First-principles data

We ran r2SCAN+rVV10 on the (101̄1) surface of Pt-Pd-In compound Pt₂PdIn₄ in R3̄m, rhombohedral (10.8 Å film) (remark: doubtful: the k-mesh, or the interpolation on it, may be too coarse) and found that its density of states within about 0.2 eV of the Fermi level is 0.404 states/eV per atom.

When the (112̄0) surface of Nb₄InC₂Bi in P6̄m2, hexagonal (6.5 Å film) is calculated with r²SCAN, the density of states within about 0.2 eV of the Fermi level is 0.619 states/eV per atom.